Computed values

compound, system, theory, remark, IR intensity per cell with the field normal to the surface [km/mol]
Q³ α-cristobalite SiO2(101) surface (4.9 SiOH nm⁻²), "band of the rock of CH3 bonded to N (the 3rd highest in wavenumber of 4 such; 5 modes per cell) at the reacting site after the step O-SiMe3* + SiH(NMe2)3 → O-SiH(NMe2)2* + SiMe3(NMe2) (earlier: SiMe3(NMe2) binds at O-H and loses NMe2 as HNMe2), 1.6 nm² cell", PBEsol, not checked against measurements; the product may have lower forms, 79